Computed values

unpassivated germanium (100) in the p(2×2) tilted-dimer structure, surface Ge atom (bonded to 3 Ge, and to Cl of the adsorbate; 0.7 Å below the adsorbate-free surface's top heavy atom) beside intact adsorbed TaCl5, coverage 0.78 per nm² | HSE06 ΔSCF on r2SCAN+rVV10 geometries (remark: its lab check passed, but had no case like this; a 3p hole stands in for the 3d one) | Ge 3d5/2 BE (vs. E_vac of the adsorbate-free surface, one-point calibration to experiment) 34.27 eV | EB(Ge 3d5/2) − EB(substrate Ge 3d5/2) 0.45 eV